Simulation summary

Mo3S7Br4 [R-3m] | r²SCAN+D4 | ρ: 3.51 g/cc | E_hull (compound itself excluded from the hull): 16 meV per atom
Be2Si3CN4 [Cmc21] | HSE06 | calculated bandgap: 4.36 eV
SrHgTe2 [P3m1] | r²SCAN+rVV10 | net magnetic moment μ: 0.00 μB/atom
barium tin nitride BaSnN2 [R-3m], (11-26) facet | r²SCAN (remark: may be polar) | surface energy: 0.39 J m-2
Al6AsP5 [Cm], Si on the P site (Si_P) | r²SCAN+rVV10, against HSE06's band edges | min(ET − EV, EC − ET) for the deepest defect level: 0.77 eV | EA − EV of the dopant: 0.77 eV
Ge2Si [P42/ncm] | r²SCAN+rVV10 | B0: 77 GPa
Ti3BeGe4Sb2(001) [P4/nmm], slab: large | r²SCAN | r²SCAN adsorption energy of O: -0.27 eV
vanadium technetium silicide VTcSi4 [P6422] | r²SCAN | B0: 214 GPa
cesium tantalum gallium telluride CsTa13GaTe4 [Pmmm] | r²SCAN | net magnetic moment μ: 0.00 μB/atom
lutetium tungsten nitride LuWN3 [C2/c] | r²SCAN | static relative permittivity: 14.7
vanadium oxide V3O7 [C2/m] | r²SCAN | enthalpy of formation: -2.51 eV/atom; vs measured: V3O7 (C2/c): formation enthalpy -2327.9 kJ/mol (298 K)
sodium tantalum telluride Na3TaTe4 [Pmn21] | r²SCAN+rVV10 | rigidity modulus: 8 GPa | elastic modulus (E): 21 GPa
Ni3ZnGaAl intermetallic [P3m1] | r²SCAN | B0: 174 GPa
La4Si3O12 [I-43d] | r²SCAN | rigidity modulus: 49 GPa | elastic modulus (E): 118 GPa
Ba4PoO6 [R-3c] | HSE06 | calculated Eg^dir: 3.10 eV | calculated Eg^SOC: 2.70 eV
Ga7RhO11F2 [C2/m] | r²SCAN+rVV10 | net magnetic moment μ: 0.00 μB/atom